[DFT (r2SCAN)] alpha-quartz SiO₂, Si-site Cr, M_tot = 3 μ_B at q = -1, M_tot = 4 μ_B at q = -2, metastable state at q = -2 (remark: one charge would lose its carrier to a band; from an extrapolated curve; such barriers missed their lab check, and real ones can be far lower): Eb (Marcus), electron capture, q = -1 = 0.37 eV
[HISS] diamond cubic Si (Fd-3m), Te on Si's site, net spin 0 μB at charge +2 and 1 μB at charge +1 (remark: such barriers missed their lab check, and real ones can be far lower): Eb (Marcus), electron capture, q = +2 = 1.31 eV
[HISS] baddeleyite-type HfO₂, Hf-site Cd, total magnetization (μB): 1 for q = -1, 0 for q = -2 (remark: one charge is never the lowest (negative U); the host also self-traps holes; such barriers missed their lab check, and real ones can be far lower): Marcus barrier for hole capture in charge state -2 = 0.02 eV
[DD-r2SCAN] 4H-SiC (P6₃mc, no. 186), Si-site Ni, hexagonal Si site, spin moment 2 μB in charge state 0 and 3 μB in charge state -1 (remark: such barriers missed their lab check, and real ones can be far lower): Marcus barrier for hole capture in charge state -1 = 0.44 eV
[DFT (r2SCAN)] alpha-GaN, interstitial Ag, total magnetization (μB): 1 for q = +2, 0 for q = +1 (remark: one charge would lose its carrier to a band; from an extrapolated curve; such barriers missed their lab check, and real ones can be far lower): Marcus barrier for hole capture in charge state +1 = 0.18 eV
[HISS] β-Si₃N₄, interstitial Rh, total magnetization (μB): 0 for q = -1, 1 for q = -2 (remark: one charge is never the lowest (negative U); from an extrapolated curve; such barriers missed their lab check, and real ones can be far lower): Eb (Marcus), electron capture, q = -1 = 0.16 eV
[hybrid DFT (HSE06)] Ge-I, Ir on a lattice site, total magnetization (μB): 0 for q = +1, 1 for q = 0 (remark: other motions may carry the capture; the carrier changes its orbital on the way; such barriers missed their lab check, and real ones can be far lower): Eb (Marcus), electron capture, q = +1 = 0.49 eV
[hybrid DFT (HSE06)] zinc-blende SiGe, silicon divacancy, chemically ordered alloy, total spin moment of 1 μ_B in the +1 charge state and 0 μ_B in the 0 charge state (remark: the same atoms are lower as another defect; it has rearranged away from the named sites; the spin is unsure; may be a broken-symmetry spin state; such barriers missed their lab check, and real ones can be far lower): Eb (Marcus), electron capture, q = +1 = 1.95 eV, classical activation energy for hole capture at charge 0, from the CC diagram = 0.00 eV, Marcus barrier for hole capture in charge state 0 = 0.00 eV